Formula, Symmetry, Theory, Remark, Result
Pr₆Fe₁₃Hg, I4/mcm, DFT-r2SCAN, 4f levels left out, N(EF) with SOC 0.78 per eV per atom
Tl₃Pb₂US₆, C2/m, r²SCAN+rVV10 shifted to the HSE06 gap, -, computed E_onset − Eg 0.37 eV; absorption threshold for vertical transitions at α = 10 μm⁻¹ 2.88 eV; direct absorption coefficient at 589 nm 0.00 per μm; photovoltaic efficiency limit of a 0.5 μm film from direct optical transitions 8.2 %
Ba₂In₆Ge₃, P6̄2m, DFT-r2SCAN, -, average Bader charge of Ba 1.25 e; average Bader charge of In 0.01 e; average Bader charge of Ge -0.86 e
Cu₂Ge(PO₄)₂(OH)₂·4H₂O, P2₁/c, DFT-r2SCAN, -, bulk modulus B0 37 GPa
ThRu₂Ge₂, I4/mmm, DFT-r2SCAN, -, CIE L* 72; a* value 0.00; b* 2; C* value in CIELAB color space 2
ThCr2Si2-type TlCo₂S₂, -, DFT-r2SCAN, -, plasma frequency 2.21 eV; RMS Fermi velocity 3.05 ×10⁵ m/s; ρλ 33.1 ×10⁻¹⁶ Ω m²; smallest intraband plasma frequency 0.33 eV; largest principal value of ωp 2.70 eV; figure of merit ρλ along the optimal transport axis 22.3 ×10⁻¹⁶ Ω m²
LaAgGa₆, P4/mmm, DFT-r2SCAN, -, plasma frequency 4.32 eV; RMS Fermi velocity 8.04 ×10⁵ m/s; ρλ 22.9 ×10⁻¹⁶ Ω m²; smallest intraband plasma frequency 3.40 eV; largest principal value of ωp 4.71 eV; figure of merit ρλ along the optimal transport axis 19.8 ×10⁻¹⁶ Ω m²
Zr₂Ni₃Ga₅, Cmc2₁, DFT-r2SCAN, -, avg. Bader vol. (Zr) 14.2 Å3; avg. Bader vol. (Ni) 14.9 Å3; avg. Bader vol. (Ga) 15.3 Å3
Tl2Cu2Zr3S8, C2/m, DFT-r2SCAN, -, avg. Bader vol. (Tl) 28.4 Å3; avg. Bader vol. (Cu) 12.4 Å3; avg. Bader vol. (Zr) 12.4 Å3; avg. Bader vol. (S) 27.5 Å3
Co₂CrO₅, C2/c, r²SCAN+U, -, distance between the nearest chromium and oxygen atoms 1.83 Å; distance between the nearest cobalt and oxygen atoms 1.85 Å
CaSn₃Se₄, Cmmm, r²SCAN+rVV10, -, σ_abs/V for a small spherical nanoparticle in water at λ = 400–700 nm 9.1 μm²/μm³; σ_abs/V for a small spherical nanoparticle in water at λ = 700–1350 nm 2.4 μm²/μm³
Ti₃TaGe₂C₂, P3m1, DFT-r2SCAN, -, mean imaginary part of the interband dielectric function from 800 to 2500 nm 30
C₁₁H₉F₂NO₃, P2₁, r²SCAN+rVV10, -, distance between the nearest hydrogen and oxygen atoms 1.01 Å; distance between the nearest carbon and hydrogen atoms 1.08 Å; distance between the nearest carbon and oxygen atoms 1.22 Å; distance between the nearest carbon and fluorine atoms 1.34 Å; distance between the nearest carbon and nitrogen atoms 1.35 Å; distance between nearest carbon atoms 1.38 Å
HfPdPtAl, F4̄3m, DFT-r2SCAN, -, average Bader charge of Hf 1.85 e; average Bader charge of Pd -1.18 e; average Bader charge of Pt -2.21 e; average Bader charge of Al 1.54 e
Zr3Ni6Zn2, Im-3m, DFT-r2SCAN, -, bare Drude plasma energy 2.25 eV; lowest plasmon frequency 14.81 eV; localized surface plasmon resonance quality factor −ε1/ε2 at 633 nm 0.29; solar-weighted absorptance of an optically thick sample 36 %; daylight transmission at 10 nm thickness 17 %; mean imaginary part of the interband dielectric function from 800 to 2500 nm 58
Ba₂NiPt₃Sn₄, P4̄m2, DFT-r2SCAN, -, g(EF) 0.53 per eV per atom
C₁₅H₁₃FN₂O, C2, r²SCAN+rVV10, -, avg. Bader vol. (C) 10.1 Å3; avg. Bader vol. (H) 5.9 Å3; avg. Bader vol. (O) 17.4 Å3; avg. Bader vol. (N) 16.3 Å3; avg. Bader vol. (F) 15.7 Å3
SrLaFeSnO₆, Pc, r²SCAN+U, -, "computed volume deformation potential of the minimum direct band gap -0.19 eV; volume dependence of the magnetic moment, ∂ln m/∂ln V 0.02; B 167 GPa"
ZnInPS, R3m, DFT-r2SCAN, -, in-plane (ab) electron effective mass 0.17 m0; electron effective mass along [001] 0.16 m0
Ba₃SiBr₂, C2/m, r²SCAN+rVV10, -, formation energy from the elements -1.53 eV atom⁻¹
TaFe₆Al₅, P2/m, DFT-r2SCAN, -, avg. Bader vol. (Ta) 14.2 Å3; avg. Bader vol. (Fe) 17.1 Å3; avg. Bader vol. (Al) 6.9 Å3
NaAgZnCl4, Imma, r²SCAN shifted to the HSE06 gap, -, a-axis refractive index at 589 nm 1.79; index of refraction for b-polarized light (589 nm) 1.81; real part of the refractive index for E ∥ c at 589 nm 1.80
vanadium tetraphosphide, C2/c, DFT-r2SCAN, -, formation energy from the elements -0.45 eV atom⁻¹
Sr₂CaCu₃O₆, P4/mmm, r²SCAN+U, -, average Bader charge of Sr 1.60 e; average Bader charge of Ca 1.58 e; average Bader charge of Cu 0.92 e; average Bader charge of O -1.26 e